r2SCAN0 gives LiRaF3 (P4/nmm) a V/N of 14.6 Å^3/atom.
r2SCAN gives Ba2CdO2S (R3m, No. 160) a V/N of 23.2 Å^3/atom.